Computed values

| Crystal | Space group | System | Theory | Remark | Isotropic hyperfine interaction with the ²⁹Si nucleus [MHz] | ²⁹Si dipolar hyperfine coupling T (A∥ = a_iso + 2T) [MHz] |
|---|---|---|---|---|---|---|
| 4H-SiC | P6₃mc | Ti–H complex (Ti_{Si}–Hᵢ), 4H polytype, charge 0, spin 1/2, on the quasi-cubic site of Si, about Cs symmetry, nucleus: Si with 4 C at 1.88 to 1.91 Å, 3.39 Å from the atom with the most spin | PBEsol on HSE06 geometries | this charge is never the stable one; the isotropic part lacks core polarization | -14.3 | -0.90 |